DFT results

According to rev-vdW-DF2, GeIBr (Pmmn) has a volume of 33 Å³ per atom.
At the GGA-PBEsol level, SrLa4Cd2 (I4/mmm) shows a logarithmic mean energy of the phonons that couple of 6.2 meV, a London penetration depth without defects of 89 nm, a coherence length without defects of 35 nm, a spread of the superconducting gap over the Fermi surface of 48 % and a product of λ and the phonons' mean square energy of 59 meV².
According to r2SCAN+rVV10, barium bromochloride (F-43m) has a static dielectric constant of 7.
According to Boltzmann equation in PET-MAD, on a structure that the potential relaxed and DFT didn't, RbNaP2 (P21/c) (temperature: 300) has a share of the lattice thermal conductivity that is tunnelling between modes at 300 K by the Boltzmann equation in a learned potential of 13 %, a share of the heat-carrying phonons' scattering that is by four-phonon collisions at 300 K by the Boltzmann equation in a learned potential of 9 % and a free path beyond which half of the heat is carried at 300 K by the Boltzmann equation in a learned potential of 13.8 nm.